{"compound": "the gas-phase reaction ZrCp2Me2 + H2O → ZrCpMe2(OH) + CpH", "method": "transition-state theory on ωB97M-V//PBE0-D3(BJ)", "remark": "not checked against measurements; the barrier from the reactants' complex may be much higher", "lg(k′/s⁻¹) at 200 °C and 100 Pa coreactant partial pressure, pseudo-first-order": -8.5, "lg(k′/s⁻¹) at 300 °C and 100 Pa coreactant partial pressure, pseudo-first-order": -6.5, "lg(k′/s⁻¹) at 400 °C and 100 Pa coreactant partial pressure, pseudo-first-order": -5.1}
{"compound": "gas-phase reaction SiH2Me2 + HF → SiHMe2F + H2", "method": "transition-state theory on PBE0-D3(BJ)", "remark": "not checked against measurements; the barrier from the reactants' complex may be much higher", "lg(k′/s⁻¹) at 200 °C and 100 Pa coreactant partial pressure, pseudo-first-order": -9.0, "lg(k′/s⁻¹) at 300 °C and 100 Pa coreactant partial pressure, pseudo-first-order": -6.8, "lg(k′/s⁻¹) at 400 °C and 100 Pa coreactant partial pressure, pseudo-first-order": -5.3}